Simulation summary

Formula & Symmetry & Functional & Result \\
\hline
Zr$_5$Mn$_4$Ir intermetallic & P4/mmm & r²SCAN & total magnetic moment per atom 0.0 Bohr magnetons per atom \\
LaMgAgGe$_2$ (lanthanum magnesium silver germanide) & I$\bar{4}$m2 & r²SCAN & Drude plasma energy ħΩ_p 3.71 eV; root-mean-square Fermi velocity 4.16 ×10⁵ m/s; ρλ 16.8 ×10⁻¹⁶ Ω m²; lowest Drude plasma frequency 3.24 eV; largest principal plasma frequency 4.52 eV; resistivity × MFP along the best axis 10.5 ×10⁻¹⁶ Ω m² \\